Computed values

| formula | system | theory | remark | segregation energy from a substitutional site in bulk Cu (negative if bound) (most stable site) [eV] |
|---|---|---|---|---|
| Pd at the fcc Cu Σ17(410)[001] symmetric tilt grain boundary | A = 0.79 nm² per solute | DFT (r2SCAN) | this method missed its lab check | -0.51 |